MACE-MPA-0 (machine-learned potential) predicts that Ba2CdBiAs (Cmc21) has a polycrystalline transverse sound velocity of 1.557 km s⁻¹ and a Debye temperature ΘD from the average sound velocity of 154.6 K.

HISS gives tetragonal Pt2HfSr (P4/mmm, #123) a minimum optical phonon frequency ω_min at the Γ point (imaginary modes negative) of 69.59 cm-1.

LDA predicts that orthorhombic Au3Nb (Pmmn, #59) has a density of states within about 0.2 eV of the Fermi energy of 0.369 states/eV per atom.

r²SCAN gives monoclinic Na3K3O2S (Cm, #8) a polycrystalline transverse sound velocity of 2.319 km s⁻¹ and a Debye temperature ΘD from the average sound velocity of 266.4 K.